Calculated properties

β-tricalcium dinitride, Ca self-interstitial, defect formation energy minimized over growth conditions by r2SCAN with HSE06 band edges (remark: further charges may be stable) → formation energy with Fermi level in mid gap 1.40 eV
K6Na3GaSb4 (P6_3/mmc), Sb-site O, 6h position, fractional coordinates 0.48, 0.96, 0.25, optimal growth conditions for forming this defect by r2SCAN+rVV10 with HSE06 band edges → formation energy with Fermi level in mid gap 1.66 eV